Calculated properties

acetylacetone (enol) adsorbed on hydroxylated MgO(111), with 13.1 bridging OH per nm², coverage 1.09 per nm², reacted: split into C5H7O2 (unbound) and H (on O), 1 O-H bond opened by r2SCAN+rVV10 (remark: not checked against measurements; other products may be lower) → reactive adsorption energy from the gas (negative if exothermic) -0.73 eV
HfCp(NMe2)3 adsorbed on bare GaN(10-10), coverage 0.55 per nm², reacted: split into HfC9H17N2 (on Ga and N) and C2H6N (on Ga), 4 Hf-C and 1 Hf-N bonds opened by rev-vdW-DF2//r2SCAN+rVV10 (remark: not checked against measurements; other products may be lower) → reactive adsorption energy from the gas (negative if exothermic) -3.31 eV
SiH3(NMe2) adsorbed on AlN(0001), with OH on three in four of the top Al atoms and H2O on the rest, coverage 1.00 per nm², reacted: SiC2H10N (with H from the surface, unbound) by RPBE-D3//r2SCAN+rVV10 (remark: not checked against measurements; the slab has an unscreened polarization field; the surface is metastable, as it has a lower form; other products may be lower) → reactive adsorption energy from the gas (negative if exothermic) -0.54 eV
SiMe3Cl adsorbed on amorphous Ta2O5 with 4.7 OH per nm², coverage 0.79 per nm², reacted: split into SiC3H9 (on O) and Cl (unbound), 1 Si-Cl bond opened by r2SCAN+rVV10 (remark: not checked against measurements; one small patch, and a learned potential made the glass; the surface is metastable, as it has a lower form; other products may be lower) → reactive adsorption energy from the gas (negative if exothermic) -1.50 eV
F2 on OH/H-terminated Ge(100)-(2×1), one of each per dimer, with the OH groups all on one side of the dimer row, coverage 0.78 per nm², reacted: split into 2 × F (on Ge), 1 F-F bond opened by r2SCAN+rVV10 (remark: not checked against measurements) → reactive adsorption energy from the gas (negative if exothermic) -6.52 eV
CF2 adsorbed on bare amorphous HfO2, coverage 0.84 per nm², reacted: split into CF (on Hf and O) and F (on Hf), 1 C-F bond opened by rev-vdW-DF2//r2SCAN+rVV10 (remark: not checked against measurements; one small patch, and a learned potential made the glass; other products may be lower) → reactive adsorption energy from the gas (negative if exothermic) -3.70 eV
WCl5 adsorbed on hydroxylated bixbyite Y2O3(111) with 3.1 × 10¹⁴ bridging OH per cm², coverage 0.52 per nm², reacted: split into WCl4 (on O and Y) and Cl (on Y), 1 W-Cl bond opened by r2SCAN+rVV10 (remark: not checked against measurements; other products may be lower) → reactive adsorption energy from the gas (negative if exothermic) -4.87 eV
InMe3 adsorbed on Pt(111), with a quarter layer of O in fcc hollows (2×2), coverage 0.94 per nm², reacted: split into InCH3 (on O and Pt), CH3 (on Pt) and CH3 (on O), 2 In-C bonds opened by rev-vdW-DF2 (remark: not checked against measurements; other products may be lower) → reactive adsorption energy from the gas (negative if exothermic) -3.87 eV
SiH2I2 adsorbed on bare Ti(0001), coverage 0.84 per nm², reacted: split into SiH (on Ti), H (on Ti) and 2 × I (on Ti), 1 Si-H and 2 I-Si bonds opened by r2SCAN+rVV10 (remark: this method missed its lab check; the slab's magnetism is unchecked; the slab's magnetism is probably much exaggerated) → reactive adsorption energy from the gas (negative if exothermic) -6.96 eV